{"formula": "HfZnGaAl", "sg": "Pmmm", "xc": "r²SCAN", "phonon cutoff energy [meV]": 41}
{"formula": "Bi3AsTe6", "sg": "R3m", "xc": "HSE06 with spin–orbit coupling", "intrinsic conductivity per unit relaxation time (σ/τ) at room temperature [×10¹⁸ per Ω m s]": 0.55, "intrinsic conductivity per unit relaxation time (σ/τ) at T = 600 K [×10¹⁸ per Ω m s]": 2.4, "intrinsic conductivity per unit relaxation time (σ/τ) at T = 900 K [×10¹⁸ per Ω m s]": 4.9}